Calculated properties

[optB86b-vdW] Co₂LaMn (#166): density of states within about 0.2 eV of the Fermi level = 1.335 states/eV per atom, mean Fermi velocity = 2.124 10⁵ m/s, spin polarisation near the Fermi level = -51.94 %, largest spin moment on one atom = 2.536 μB
[PET-OMat-S (machine-learned potential)] Mn2InB2 (Cmmm): lowest optical phonon at the zone centre (negative if imaginary) = 94.34 cm⁻¹
[DFT (PBEsol)] InLaPt2Al2 (P-3m1): elastic constant C33 = 121.2 GPa, elastic constant C44 = 38.99 GPa, Poisson's ratio (Hill average) = 0.337, longitudinal speed of sound in a polycrystal = 4.084 km/s, transverse speed of sound in a polycrystal = 2.026 km/s, elastic Debye temperature = 250.7 K
[BLYP] Mn3FeNi2 (P4/mmm), -3% biaxial strain in the (110) plane (remark: doubtful: the cells may be in different spin or electronic states, so their differences needn't come from the stated change): density of states within about 0.2 eV of the Fermi level = 0.898 states/eV per atom, spin polarisation near the Fermi level = 11.82 %, largest spin moment on one atom = 3.351 μB
[DFT-LDA] GaTaZr (#74): formation energy = -0.35 eV per atom
[r2SCAN meta-GGA] Sc2Zr2FeRuCo2 (I4mm), -1.2% biaxial strain in the (001) plane: density of states within about 0.2 eV of the Fermi level = 0.381 states/eV per atom, energy relative to the unstrained cell = 4.958 meV/atom, mean in-plane stress, positive in tension = -4.147 GPa
[DFT (PBEsol)] 8H-SiC (P63mc), +3% uniaxial strain along [0001]: energy relative to the unstrained cell = 14.88 meV/atom, uniaxial stress, positive in tension = 15.15 GPa
[DFT (PBEsol)] Al₄As₃N (#38): density of states within about 0.2 eV of the Fermi level = 0.133 states/eV per atom